Computed values

When the CsCl-type NiAl Σ3 (112)[1$\bar{1}$0] symmetric tilt boundary with Sn replacing Al (solute coverage 1.24 atoms/nm²) is calculated with r²SCAN (remark: not checked against measurements), the lowest segregation energy relative to the same kind of site in bulk NiAl (negative if bound) is -0.32 eV.